Calculated properties

interstitial O near the interface of amorphous Al2O3 on amorphous InGa3Zn2O8, 1.9 Å into the amorphous InGa3Zn2O8 from interface 1, bonded to 2 Ga + 1 Zn at charge +1, bonded to 1 Ga + 1 In + 1 Zn at charge -2 by HSE06 (remark: one site in one model; shallow levels aren't counted; includes a wider rearrangement of the stack; the defect moves or rebonds away from this site) => thermodynamically stable charge state with E$_{F}$ at the valence band maximum of amorphous InGa$_{3}$Zn$_{2}$O$_{8}$ 1 e, defect charge state with the Fermi level at the conduction band edge of amorphous InGa$_{3}$Zn$_{2}$O$_{8}$ -2 e